Sb4AsF15 (space group Ama2); r²SCAN; calculated energy band gap 5.37 eV
ordered MgSn0.5Ge0.5P2 (space group I-42m); HSE; calculated energy band gap 1.27 eV
KMgSb (space group P4/nmm); HSE; calculated energy band gap 1.89 eV
NaAsF6 (space group Pn-3); r2SCAN+rVV10; calculated energy band gap 6.68 eV
PtIrO4 (space group Fdd2); GGA-PBEsol; calculated energy band gap 0.00 eV
BiAlS3 (space group Ama2); G0W0 with spin-orbit coupling; calculated energy band gap 2.45 eV
monazite-type LaAsO4; HSE; calculated energy band gap 6.35 eV
RbSiH3 (space group R3m); HSE; calculated energy band gap 3.43 eV